DFT results

DFT (LDA) run on MgCd2SeTe2 (No. 8) finished: mean electron effective mass = 0.08 m_e
DFT-PBEsol run on ordered CdS0.75Te0.25 (No. 115) finished: mean electron effective mass = 0.08 m_e
DFT (r2SCAN) run on Sr2ZnO3 (No. 71) finished: mean electron effective mass = 0.35 m_e
DFT (r2SCAN) run on Ca4Al3GaAs4O4 (P1) finished: mean electron effective mass = 0.74 m_e
DFT (r2SCAN) run on LiZnPO4 (No. 82) finished: mean electron effective mass = 0.54 m_e
DFT-PBEsol run on KBO2 (No. 122) finished: mean electron effective mass = 0.49 m_e
OFR2 run on AuSbO2 (No. 11) finished: mean electron effective mass = 0.56 m_e
DFT (r2SCAN) run on NaLaSSe (R3m) finished: mean electron effective mass = 0.65 m_e
hybrid DFT (HSE06) run on Ag8SF6 (No. 148) finished: mean electron effective mass = 0.39 m_e
TASK run on ScYS3 (No. 161) finished: mean electron effective mass = 1.19 m_e
LMBJ run on Al3GaSnSb2Te (Cm) finished: mean electron effective mass = 0.18 m_e
HLE16 run on Rb2KTlCl4 (No. 10) finished: mean electron effective mass = 0.97 m_e
rVV10 run on CdSbBr (No. 11) finished: mean electron effective mass = 0.15 m_e
DFT (r2SCAN) run on SrCF (No. 12) finished: mean electron effective mass = 0.88 m_e
rev-vdW-DF2 run on ordered In0.6Al0.4As0.6P0.4 (No. 160) finished: mean electron effective mass = 0.05 m_e
DFT (r2SCAN) run on YAgTe2 (P2/m) finished: mean electron effective mass = 0.39 m_e
hybrid DFT (HSE06) run on Cs3La3S3Te2Se (Cm) (remark: doubtful) finished: mean electron effective mass = 0.53 m_e
DFT-PBEsol run on ScAuS2 (R3m) finished: mean electron effective mass = 0.42 m_e
PBEsol+D3(BJ) run on ordered K0.25Rb0.75SrBi (No. 107) finished: mean electron effective mass = 0.14 m_e
DFT-PBEsol run on SiN3Cl (No. 11) finished: mean electron effective mass = 1.54 m_e
DFT (r2SCAN) run on PbGe2Cl6 (No. 12) finished: mean electron effective mass = 0.53 m_e
mBEEF run on Sr4PbTe5 (No. 87) (remark: doubtful) finished: mean electron effective mass = 0.21 m_e
r2SCAN+D4 run on CaIn2O4 (No. 11) finished: mean electron effective mass = 0.33 m_e
mBJ run on Ba3Ga2O6 (No. 139) finished: mean electron effective mass = 0.51 m_e
LMBJ run on MgCu2SnTe4 (No. 121) (remark: doubtful) finished: mean electron effective mass = 0.31 m_e
DFT (r2SCAN) run on RbLuO2 (P63/mmc) finished: mean electron effective mass = 0.58 m_e
r2SCAN+rVV10 run on Ba2CaPbSe4 (No. 10) (remark: doubtful) finished: mean electron effective mass = 0.45 m_e
AM05 run on SrMgO2 (No. 129) finished: mean electron effective mass = 0.56 m_e
rMGGAC run on KNa2Au3Sb2 (R-3m) finished: mean electron effective mass = 0.17 m_e
OFR2 run on GaAlB2As4 (Amm2) (remark: doubtful) finished: mean electron effective mass = 0.23 m_e
DFT (r2SCAN) run on ordered Na0.5Li0.5BeP (No. 164) finished: mean electron effective mass = 0.43 m_e
r2SCAN+rVV10 run on SnB2O3Cl2 (No. 157) finished: mean electron effective mass = 0.71 m_e